Relaxed structures from a DFT study of the aqueous equilibrium [Bi(C2H7O7P2)(H2O)7]²⁺ ⇌ [Bi(C2H6O7P2)(H2O)6]⁺ + H2O + H⁺; ligand, in any protonation state: 1-hydroxyethane-1,1-diphosphonate

They can include metastable forms and fragments. Learned potentials proposed many of the starting structures.

A dissolved species (1 Bi, 2 C, 21 H, 14 O and 2 P atoms, charge +2, singlet), relaxed in B3LYP-D4 in a continuum of water:
40
pbc="F F F"
Bi -0.535 -1.719 0.534
O 2.991 1.746 -0.386
P 1.824 1.821 -1.437
O 2.443 2.822 -2.493
O 1.411 0.515 -2.025
C 0.439 2.698 -0.587
C -0.778 2.835 -1.501
O 0.93 3.963 -0.144
P 0.043 1.784 0.978
O -0.842 0.599 0.662
O -0.875 2.776 1.817
O 1.349 1.485 1.672
H -1.137 1.855 -1.837
H -1.588 3.346 -0.962
H -0.512 3.436 -2.385
O -0.936 -0.859 -1.805
O -1.747 -1.477 2.779
O -3.028 -1.966 0.077
O 1.215 -1.142 2.267
O -0.751 -3.816 -0.993
O -0.059 -3.874 1.863
O 1.691 -1.744 -0.554
H 2.618 1.59 0.532
H 2.026 2.806 -3.374
H 0.984 4.568 -0.902
H -0.42 3.564 2.166
H -0.172 -0.268 -2.01
H -0.887 -1.58 -2.453
H -2.508 -2.076 2.867
H -2.118 -0.582 2.851
H -3.258 -1.605 -0.796
H -3.56 -1.46 0.713
H 1.388 -0.17 2.17
H 0.837 -1.251 3.154
H -1.518 -3.752 -1.586
H 0.016 -3.895 -1.584
H 0.69 -3.785 2.475
H 0.183 -4.595 1.259
H 1.747 -0.936 -1.124
H 2.402 -1.657 0.104

A dissolved species (1 Bi, 2 C, 19 H, 13 O and 2 P atoms, charge +2, singlet), relaxed in B3LYP-D4 in a continuum of water:
37
pbc="F F F"
Bi -1.278 0.623 0.798
O -0.986 -0.629 -1.222
P 0.205 -0.611 -2.161
O -0.042 -1.614 -3.368
O 0.596 0.726 -2.725
C 1.675 -1.238 -1.212
C 2.787 -1.723 -2.143
O 1.22 -2.279 -0.346
P 2.236 0.185 -0.177
O 1.159 0.607 0.772
O 3.581 -0.187 0.552
O 2.737 1.296 -1.17
H 3.661 -2.036 -1.552
H 2.424 -2.582 -2.723
H 3.099 -0.932 -2.838
O -0.372 0.966 3.172
O -0.81 -1.734 1.42
O -0.734 2.423 -0.922
O -3.193 -0.161 2.321
O -3.441 0.914 -0.471
O -2.271 2.805 1.73
H -0.45 -2.467 -3.133
H 1.978 -2.798 -0.027
H 3.488 -0.647 1.407
H 2.09 1.388 -1.92
H -0.889 0.477 3.833
H 0.528 0.604 3.227
H -0.508 -1.812 2.339
H -0.046 -2.009 0.854
H -0.239 1.998 -1.662
H -0.125 3.079 -0.545
H -2.904 -0.848 2.944
H -3.517 0.568 2.875
H -4.185 0.511 0.007
H -3.395 0.444 -1.321
H -1.661 3.229 2.356
H -2.416 3.463 1.03

A dissolved species (1 Bi, 2 C, 17 H, 12 O and 2 P atoms, charge +2, singlet), relaxed in B3LYP-D4 in a continuum of water:
34
pbc="F F F"
Bi -0.801 1.007 -1.346
O 1.021 -0.536 -1.104
P 1.711 -1.242 0.024
O 2.317 -2.628 -0.399
O 2.989 -0.52 0.582
C 0.545 -1.472 1.438
C 1.211 -2.204 2.604
O -0.605 -2.171 0.958
P 0.018 0.241 1.916
O -1.037 0.688 0.907
O -0.637 0.167 3.356
O 1.26 1.079 1.981
H 2.066 -1.635 2.995
H 0.478 -2.342 3.411
H 1.567 -3.19 2.272
O 0.568 1.26 -3.513
O 1.019 2.437 -0.446
O -1.75 -1.294 -1.395
O -1.402 3.476 -1.706
O -3.308 1.307 -1.082
H 0.018 1.385 -4.305
H -0.606 4.004 -1.882
H -1.422 -1.714 -0.562
H -3.686 0.711 -0.412
H 1.816 2.353 -0.995
H 2.723 0.245 1.155
H -0.443 -3.129 0.996
H -2.72 -1.308 -1.34
H 1.272 2.101 0.448
H 1.781 -3.161 -1.015
H -3.547 2.204 -0.791
H -1.53 -0.221 3.406
H -1.99 3.631 -2.464
H 1.104 0.47 -3.694

A dissolved species (1 Bi, 2 C, 19 H, 13 O and 2 P atoms, charge +2, singlet), relaxed in B3LYP-D4 in a continuum of water:
37
pbc="F F F"
Bi -1.213 0.669 0.875
O -0.972 -0.432 -1.237
P 0.229 -0.424 -2.162
O -0.09 -1.272 -3.469
O 0.745 0.923 -2.584
C 1.621 -1.275 -1.276
C 2.685 -1.789 -2.246
O 1.058 -2.336 -0.501
P 2.306 -0.007 -0.122
O 1.259 0.459 0.836
O 3.584 -0.588 0.592
O 2.954 1.114 -1.014
H 2.245 -2.564 -2.888
H 3.069 -0.98 -2.881
H 3.525 -2.226 -1.685
O -0.172 1.403 3.089
O -0.848 -1.725 1.363
O -0.555 2.533 -0.716
O -2.834 -0.07 2.715
O -3.43 0.62 -0.29
O -2.518 2.758 1.65
H -0.574 -2.105 -3.324
H 1.758 -2.954 -0.231
H 3.416 -1.11 1.398
H 2.327 1.353 -1.747
H 0.758 1.12 3.084
H -0.578 0.961 3.854
H -0.529 -1.878 2.268
H -0.122 -2.019 0.757
H -0.03 2.133 -1.45
H 0.036 3.17 -0.283
H -3.229 -0.942 2.548
H -3.585 0.543 2.795
H -4.151 0.282 0.267
H -3.366 0.009 -1.043
H -1.95 3.359 2.162
H -2.828 3.286 0.896

A dissolved species with 12 outer waters (1 Bi, 2 C, 43 H, 25 O and 2 P atoms, charge +2, singlet), relaxed in B3LYP-D4 in a continuum of water:
73
pbc="F F F"
Bi -1.178 1.086 -0.214
O -0.74 0.179 -2.326
P 0.522 0.13 -3.172
O 0.233 -0.685 -4.483
O 1.124 1.474 -3.507
C 1.799 -0.816 -2.209
C 2.936 -1.288 -3.119
O 1.135 -1.906 -1.579
P 2.429 0.331 -0.908
O 1.31 0.682 0.038
O 3.667 -0.264 -0.193
O 3.031 1.574 -1.672
H 3.714 -1.792 -2.527
H 2.539 -1.998 -3.858
H 3.396 -0.445 -3.652
O -0.204 2.721 1.687
O -0.945 -1.384 0.035
O -0.46 2.987 -1.688
O -2.454 0.403 1.978
O -3.299 0.408 -1.224
O -2.842 3.055 0.182
H -0.393 -1.49 -4.366
H 1.784 -2.586 -1.238
H 3.546 -1.004 0.543
H 2.438 1.801 -2.447
H -0.941 2.924 2.305
H 0.482 2.247 2.212
H -0.863 -1.651 0.986
H -0.109 -1.623 -0.447
H 0.147 2.639 -2.379
H 0.061 3.646 -1.153
H -1.939 -0.313 2.422
H -2.483 1.182 2.574
H -3.992 0.313 -0.523
H -3.185 -0.504 -1.59
H -2.543 3.83 -0.319
H -3.809 2.938 -0.035
O 1.651 -1.424 3.433
H 1.906 -1.602 4.351
H 1.74 -0.443 3.305
O 3.468 -2.092 1.514
H 4.346 -2.263 1.943
H 2.821 -1.91 2.243
O 5.872 -2.569 2.678
H 6.214 -3.455 2.475
H 6.563 -1.964 2.365
O -5.488 2.704 -0.082
H -5.491 1.798 0.299
H -5.816 2.598 -0.988
O -2.735 -2.203 -1.856
H -2.117 -2.109 -1.091
H -3.397 -2.859 -1.59
O -2.624 2.985 2.917
H -3.064 3.589 3.533
H -2.912 3.231 2.01
O 1.807 1.147 2.659
H 2.654 1.595 2.806
H 1.78 0.935 1.694
O -1.368 -2.675 -4.176
H -0.876 -3.504 -4.073
H -1.86 -2.553 -3.324
O -0.938 -1.757 2.701
H -1.328 -2.549 3.101
H -0.013 -1.691 3.053
O 2.742 -3.748 -0.534
H 3.009 -3.272 0.289
H 2.225 -4.512 -0.235
O -4.953 0.195 0.933
H -5.452 -0.618 1.102
H -4.128 0.146 1.476
O 0.864 4.574 0.024
H 0.488 5.458 0.155
H 0.496 4.018 0.754

A dissolved species with 12 outer waters (1 Bi, 2 C, 45 H, 26 O and 2 P atoms, charge +2, singlet), relaxed in B3LYP-D4 in a continuum of water:
76
pbc="F F F"
Bi 0.18 -1.28 0.533
O 3.541 2.753 -0.337
P 2.442 2.498 -1.446
O 2.921 3.391 -2.628
O 2.267 1.059 -1.803
C 0.898 3.256 -0.771
C -0.22 3.248 -1.81
O 1.218 4.586 -0.344
P 0.447 2.317 0.758
O -0.231 1.03 0.316
O -0.69 3.144 1.485
O 1.694 2.177 1.591
H -0.406 2.235 -2.184
H -1.145 3.641 -1.367
H 0.063 3.889 -2.659
O 0.297 -0.728 -2.069
O -0.976 -0.91 2.595
O -2.278 -1.457 0.058
O 1.938 -0.442 2.164
O -0.319 -3.513 -0.875
O 1.048 -3.214 1.851
O 2.685 -1.243 -0.405
H 3.16 2.544 0.557
H 2.474 3.167 -3.541
H 1.312 5.159 -1.122
H -0.429 4.065 1.828
H 0.955 0.01 -2.082
H 0.762 -1.497 -2.455
H -1.523 -1.714 2.834
H -1.589 -0.126 2.57
H -2.439 -1.919 -0.8
H -2.635 -0.549 -0.093
H 1.904 0.546 2.155
H 1.723 -0.761 3.065
H -1.014 -3.286 -1.531
H 0.513 -3.594 -1.401
H 1.206 -2.941 2.791
H 0.361 -3.919 1.865
H 2.716 -0.366 -0.859
H 3.204 -1.141 0.409
O 1.945 -3.076 -2.302
H 2.477 -2.571 -1.65
H 2.568 -3.595 -2.832
O -2.44 -2.57 -2.44
H -2.42 -1.704 -2.906
H -3.226 -3.039 -2.76
O 0.073 5.552 2.064
H 0.693 5.631 2.807
H 0.632 5.546 1.26
O -2.79 1.092 -0.719
H -1.896 1.268 -0.349
H -3.363 1.799 -0.389
O -2.57 1.286 2.616
H -2 2 2.264
H -3.255 1.171 1.939
O -1.089 -4.857 1.366
H -1.081 -5.825 1.337
H -0.903 -4.544 0.449
O 1.835 2.853 -4.857
H 0.912 2.488 -4.826
H 2.36 2.193 -5.336
O 1.462 -2.157 4.327
H 0.69 -2.434 4.876
H 2.248 -2.441 4.817
O -2.249 -3.146 3.264
H -1.774 -3.283 4.112
H -1.885 -3.808 2.638
O -1.962 0.106 -3.251
H -2.401 0.558 -2.5
H -1.1 -0.188 -2.859
O -0.747 1.978 -4.939
H -1.196 1.329 -4.345
H -0.983 1.703 -5.838
O -0.779 -3.081 5.659
H -0.616 -3.886 6.177
H -1.203 -2.467 6.28
